Simulation summary

rhombohedral KNdO2 [#166] by PBEsol, with HSE06's band energies => product of the electron mobility and the 3/2 power of the relative DOS effective mass 65 cm²/(V s), μe ∥ c in a uniaxial crystal 30 cm²/(V s)
Ir3Te2Se6 [R-3] by r2SCAN meta-GGA => crystallographic density Dx 9.11 g/cc, energy above the convex hull of competing phases 42 meV/atom, cohesive energy per atom 4.04 eV/atom, DOS(EF) 0.38 per eV per atom
monoclinic NaNi4H8 [#12] by r2SCAN meta-GGA => ΔEf -0.09 eV/atom
monoclinic Ca2Y2Al4O11(20-1) surface [#8] by r2SCAN meta-GGA (remark: may be polar) => surface energy γ 1.57 J/m²
CdRuO4 [P2/c] by HSE06 hybrid DFT => calculated min. direct gap 1.32 eV
monoclinic AgMg2InSe4 [#8] by r²SCAN+rVV10 => minimum Grüneisen parameter of zone-center modes above 50 cm⁻¹ -1.74, −∂ln ω/∂ln V of the highest-frequency phonon at Γ 1.35, dω/dP of the highest Raman-active mode 9.01 cm⁻¹ per GPa, pressure coefficient of the highest zone-center phonon frequency 9.01 cm⁻¹ per GPa, highest zone-centre vibrational wavenumber excluding the longitudinal-optical (LO) shift 313 cm-1, bulk modulus from hydrostatic compression 47 GPa
SrLuCuSe3 [Cmcm] by an optimally tuned hybrid with spin-orbit coupling => calculated VBM–CBM gap 2.37 eV
magnetoplumbite-type SrGa12O19(10-12) surface by r²SCAN+rVV10 => E_vac − E_VBM 5.31 eV